First-principles data

With r²SCAN+rVV10, we obtain for HfMoS2Te2 (P-3m1, #164) (remark: doubtful: it relaxed to a cell whose proportions differ from the given one's by over 8%) a density of states within about 0.2 eV of the Fermi level of 0.455 states/eV per atom and a largest spin moment on one atom of 0.006 μB. Calculations on CsCl-type cobalt monoaluminide ([001]–[110] shear strain: +1.5%) with AM05 yield a density of states within about 0.2 eV of the Fermi level of 0.490 states/eV per atom, a mean Fermi velocity of 3.113 10⁵ m/s, an energy relative to the unstrained cell of 1.238 meV/atom and a shear stress of 2.348 GPa. With HSE12s, we obtain for Hf2NbSe2Te4 (P3m1, #156) (uniaxial [11-20] strain of +1%) a density of states within about 0.2 eV of the Fermi level of 0.322 states/eV per atom. With HISS, we obtain for WC-type zirconium monosulfide a density of states within about 0.2 eV of the Fermi level of 0.047 states/eV per atom. With r²SCAN+SOC, we obtain for Ta5Fe (P4/mmm, #123) (+2.4% biaxial strain parallel to (100)) a density of states within about 0.2 eV of the Fermi level of 0.916 states/eV per atom, a largest spin moment on one atom of 1.778 μB and a largest orbital moment on one atom, in size of 0.065 μB. Calculations on La2OTe2 (Ibam, #72) (in the unit cell of La2OSe2) with TM yield a density of states within about 0.2 eV of the Fermi level of 0.049 states/eV per atom. With PBEsol, we obtain for Nb5C2N3 (P-6m2) a density of states within about 0.2 eV of the Fermi level of 0.436 states/eV per atom, a shear modulus (Hill average) of 189.4 GPa, a Young's modulus (Hill average) of 473.4 GPa, an elastic constant C11 of 556.0 GPa, an elastic constant C12 of 207.1 GPa and an elastic constant C13 of 129.6 GPa. With vdW-DF-C09, we obtain for ScPt2Zn3 (P6/mmm) a density of states within about 0.2 eV of the Fermi level of 0.535 states/eV per atom.